Computed values

At the r2SCAN meta-GGA level, terbium ruthenate pyrochlore (remark: may be too low, without LO-TO splitting) shows a phonon cutoff frequency of 706 cm^-1.
According to r2SCAN+rVV10, trigonal MnMg5Sb4 in No. 156 has a phonon cutoff frequency of 297 cm^-1, a frequency of the highest longitudinal optical (LO) mode at the Γ point of 263 cm^-1, a centroid of the phonon DOS of 150 cm^-1, a Debye temperature from the mean phonon frequency of 288 K, a largest phonon DOS gap of 0 cm^-1 and a zero-point vibrational energy (ZPVE) of 27.9 meV/atom.
At the r2SCAN meta-GGA level, monoclinic Ag5OF5 in No. 12 (remark: has imaginary modes; may be too low, without LO-TO splitting) shows a phonon cutoff frequency of 375 cm^-1.
According to r2SCAN+U, MnCr2F8 in I-42m has a phonon cutoff frequency of 652 cm^-1, a frequency of the highest longitudinal optical (LO) mode at the Γ point of 652 cm^-1, a centroid of the phonon DOS of 310 cm^-1, a Debye temperature from the mean phonon frequency of 595 K, a largest phonon DOS gap of 46 cm^-1 and a zero-point vibrational energy (ZPVE) of 57.7 meV/atom.
At the r2SCAN meta-GGA level, DyCo3B2 in P6/mmm shows a phonon cutoff frequency of 648 cm^-1, a centroid of the phonon DOS of 309 cm^-1, a Debye temperature from the mean phonon frequency of 592 K, a largest phonon DOS gap of 44 cm^-1, a zero-point vibrational energy (ZPVE) of 57.4 meV/atom and a heat capacity per unit mass at constant volume and 298 K of 0.337 kJ/(kg K).
According to r2SCAN meta-GGA, orthorhombic Al4BaS7 in No. 31 has a phonon cutoff frequency of 555 cm^-1, a frequency of the highest longitudinal optical (LO) mode at the Γ point of 555 cm^-1, a centroid of the phonon DOS of 261 cm^-1, a Debye temperature from the mean phonon frequency of 501 K, a largest phonon DOS gap of 25 cm^-1 and a zero-point vibrational energy (ZPVE) of 48.6 meV/atom.
At the r2SCAN+rVV10 level, trigonal CaBr2·6H2O in No. 150 shows a phonon cutoff frequency of 3654 cm^-1, a frequency of the highest longitudinal optical (LO) mode at the Γ point of 3654 cm^-1, a centroid of the phonon DOS of 1062 cm^-1, a Debye temperature from the mean phonon frequency of 2037 K, a largest phonon DOS gap of 1850 cm^-1 and a zero-point vibrational energy (ZPVE) of 197.5 meV/atom.
According to r2SCAN meta-GGA, trigonal Ag2ThP2 in No. 164 has a phonon cutoff frequency of 311 cm^-1, a centroid of the phonon DOS of 154 cm^-1, a Debye temperature from the mean phonon frequency of 296 K, a largest phonon DOS gap of 84 cm^-1, a zero-point vibrational energy (ZPVE) of 28.7 meV/atom and a heat capacity per unit mass at constant volume and 298 K of 0.231 kJ/(kg K).
At the r2SCAN meta-GGA level, orthorhombic PbHgCs2 in No. 63 shows a phonon cutoff frequency of 135 cm^-1, a frequency of the highest longitudinal optical (LO) mode at the Γ point of 135 cm^-1, a centroid of the phonon DOS of 49 cm^-1, a Debye temperature from the mean phonon frequency of 94 K, a largest phonon DOS gap of 26 cm^-1 and a zero-point vibrational energy (ZPVE) of 9.1 meV/atom.
According to r2SCAN meta-GGA, monoclinic SiPN3 in No. 9 has a phonon cutoff frequency of 1487 cm^-1, a frequency of the highest longitudinal optical (LO) mode at the Γ point of 1487 cm^-1, a centroid of the phonon DOS of 632 cm^-1, a Debye temperature from the mean phonon frequency of 1213 K, a largest phonon DOS gap of 208 cm^-1 and a zero-point vibrational energy (ZPVE) of 117.6 meV/atom.
According to r2SCAN+rVV10, monoclinic Sn3In2F8 in No. 15 has a phonon cutoff frequency of 479 cm^-1 and a frequency of the highest longitudinal optical (LO) mode at the Γ point of 479 cm^-1.
At the r2SCAN+U level, monoclinic WInO2 in No. 12 (remark: may be too low, without LO-TO splitting) shows a phonon cutoff frequency of 511 cm^-1.
According to r2SCAN+U, orthorhombic BaFe3P3O12 in No. 74 has a phonon cutoff frequency of 1163 cm^-1, a frequency of the highest longitudinal optical (LO) mode at the Γ point of 1159 cm^-1, a centroid of the phonon DOS of 459 cm^-1, a Debye temperature from the mean phonon frequency of 880 K, a largest phonon DOS gap of 246 cm^-1 and a zero-point vibrational energy (ZPVE) of 85.3 meV/atom.
According to r2SCAN meta-GGA, cubic AlTi3C4 in No. 221 has a phonon cutoff frequency of 729 cm^-1, a centroid of the phonon DOS of 423 cm^-1, a Debye temperature from the mean phonon frequency of 811 K, a largest phonon DOS gap of 0 cm^-1, a zero-point vibrational energy (ZPVE) of 78.6 meV/atom and a heat capacity per unit mass at constant volume and 298 K of 0.645 kJ/(kg K).
According to r2SCAN meta-GGA, VFeSb in F-43m (remark: may be too low, without LO-TO splitting) has a phonon cutoff frequency of 301 cm^-1.
At the r2SCAN meta-GGA level, alpha-zinc pyrovanadate shows a phonon cutoff frequency of 997 cm^-1, a frequency of the highest longitudinal optical (LO) mode at the Γ point of 997 cm^-1, a centroid of the phonon DOS of 383 cm^-1, a Debye temperature from the mean phonon frequency of 734 K, a largest phonon DOS gap of 144 cm^-1 and a zero-point vibrational energy (ZPVE) of 71.1 meV/atom.
At the r2SCAN meta-GGA level, cubic RuAlBa2O6 in No. 225 shows a phonon cutoff frequency of 727 cm^-1, a centroid of the phonon DOS of 326 cm^-1, a Debye temperature from the mean phonon frequency of 625 K, a largest phonon DOS gap of 50 cm^-1, a zero-point vibrational energy (ZPVE) of 60.6 meV/atom and a heat capacity per unit mass at constant volume and 298 K of 0.400 kJ/(kg K).
According to r2SCAN+rVV10, rhombohedral ThSc3Rb3Te8 in No. 166 has a phonon cutoff frequency of 239 cm^-1, a frequency of the highest longitudinal optical (LO) mode at the Γ point of 239 cm^-1, a centroid of the phonon DOS of 107 cm^-1, a Debye temperature from the mean phonon frequency of 205 K, a largest phonon DOS gap of 14 cm^-1 and a zero-point vibrational energy (ZPVE) of 19.9 meV/atom.
At the r2SCAN meta-GGA level, lautite (CuAsS) (remark: may be too low, without LO-TO splitting) shows a phonon cutoff frequency of 370 cm^-1.
According to r2SCAN+rVV10, orthorhombic NpI3 (neptunium(III) iodide) in No. 63 has a phonon cutoff frequency of 140 cm^-1, a frequency of the highest longitudinal optical (LO) mode at the Γ point of 138 cm^-1, a centroid of the phonon DOS of 82 cm^-1, a Debye temperature from the mean phonon frequency of 158 K, a largest phonon DOS gap of 0 cm^-1 and a zero-point vibrational energy (ZPVE) of 15.3 meV/atom.
At the r2SCAN meta-GGA level, rhombohedral NaTi2(PO4)3 (NTP) in No. 167 shows a phonon cutoff frequency of 1247 cm^-1, a frequency of the highest longitudinal optical (LO) mode at the Γ point of 1247 cm^-1, a centroid of the phonon DOS of 488 cm^-1, a Debye temperature from the mean phonon frequency of 937 K, a largest phonon DOS gap of 301 cm^-1 and a zero-point vibrational energy (ZPVE) of 90.8 meV/atom.
According to r2SCAN+rVV10, C12H8CdN10S2 in Aea2 has a phonon cutoff frequency of 3261 cm^-1, a centroid of the phonon DOS of 949 cm^-1, a Debye temperature from the mean phonon frequency of 1820 K, a largest phonon DOS gap of 1058 cm^-1, a zero-point vibrational energy (ZPVE) of 176.5 meV/atom and a heat capacity per unit mass at constant volume and 298 K of 0.770 kJ/(kg K).
At the r2SCAN meta-GGA level, orthorhombic Er2SiO4S in No. 64 shows a phonon cutoff frequency of 1044 cm^-1, a frequency of the highest longitudinal optical (LO) mode at the Γ point of 1034 cm^-1, a centroid of the phonon DOS of 381 cm^-1, a Debye temperature from the mean phonon frequency of 730 K, a largest phonon DOS gap of 285 cm^-1 and a zero-point vibrational energy (ZPVE) of 70.8 meV/atom.
According to r2SCAN+rVV10, cubic Sc5AgSe8 in No. 216 has a phonon cutoff frequency of 308 cm^-1, a frequency of the highest longitudinal optical (LO) mode at the Γ point of 308 cm^-1, a centroid of the phonon DOS of 159 cm^-1, a Debye temperature from the mean phonon frequency of 304 K, a largest phonon DOS gap of 17 cm^-1 and a zero-point vibrational energy (ZPVE) of 29.5 meV/atom.
According to r2SCAN meta-GGA, Hf3SiO8 in P-43m has a phonon cutoff frequency of 900 cm^-1, a frequency of the highest longitudinal optical (LO) mode at the Γ point of 894 cm^-1, a centroid of the phonon DOS of 420 cm^-1, a Debye temperature from the mean phonon frequency of 806 K, a largest phonon DOS gap of 64 cm^-1 and a zero-point vibrational energy (ZPVE) of 78.1 meV/atom.
According to r2SCAN meta-GGA, hexagonal BeNaAs in No. 194 has a phonon cutoff frequency of 621 cm^-1, a frequency of the highest longitudinal optical (LO) mode at the Γ point of 621 cm^-1, a centroid of the phonon DOS of 262 cm^-1, a Debye temperature from the mean phonon frequency of 503 K, a largest phonon DOS gap of 163 cm^-1 and a zero-point vibrational energy (ZPVE) of 48.8 meV/atom.
According to r2SCAN+U, Ba2MnGe2O7 in P-421m has a phonon cutoff frequency of 851 cm^-1, a frequency of the highest longitudinal optical (LO) mode at the Γ point of 851 cm^-1, a centroid of the phonon DOS of 327 cm^-1, a Debye temperature from the mean phonon frequency of 628 K, a largest phonon DOS gap of 179 cm^-1 and a zero-point vibrational energy (ZPVE) of 60.8 meV/atom.
According to r2SCAN meta-GGA, CdRh2O4 in Fd-3m has a phonon cutoff frequency of 629 cm^-1, a centroid of the phonon DOS of 374 cm^-1, a Debye temperature from the mean phonon frequency of 717 K, a largest phonon DOS gap of 54 cm^-1, a zero-point vibrational energy (ZPVE) of 69.5 meV/atom and a heat capacity per unit mass at constant volume and 298 K of 0.341 kJ/(kg K).
At the r2SCAN+rVV10 level, monoclinic PtP2S6 in No. 5 shows a phonon cutoff frequency of 601 cm^-1, a frequency of the highest longitudinal optical (LO) mode at the Γ point of 601 cm^-1, a centroid of the phonon DOS of 283 cm^-1, a Debye temperature from the mean phonon frequency of 542 K, a largest phonon DOS gap of 99 cm^-1 and a zero-point vibrational energy (ZPVE) of 52.5 meV/atom.
According to r2SCAN meta-GGA, chalcopyrite CdSiAs2 in I-42d has a phonon cutoff frequency of 408 cm^-1, a frequency of the highest longitudinal optical (LO) mode at the Γ point of 399 cm^-1, a centroid of the phonon DOS of 196 cm^-1, a Debye temperature from the mean phonon frequency of 375 K, a largest phonon DOS gap of 134 cm^-1 and a zero-point vibrational energy (ZPVE) of 36.4 meV/atom.
At the r2SCAN+rVV10 level, rhombohedral RaPH in No. 160 shows a phonon cutoff frequency of 2210 cm^-1, a frequency of the highest longitudinal optical (LO) mode at the Γ point of 2209 cm^-1, a centroid of the phonon DOS of 426 cm^-1, a Debye temperature from the mean phonon frequency of 818 K, a largest phonon DOS gap of 1678 cm^-1 and a zero-point vibrational energy (ZPVE) of 79.3 meV/atom.
According to r2SCAN meta-GGA, orthorhombic RuSc2BiO8 in No. 65 has a phonon cutoff frequency of 751 cm^-1, a centroid of the phonon DOS of 358 cm^-1, a Debye temperature from the mean phonon frequency of 686 K, a largest phonon DOS gap of 0 cm^-1, a zero-point vibrational energy (ZPVE) of 66.5 meV/atom and a heat capacity per unit mass at constant volume and 298 K of 0.435 kJ/(kg K).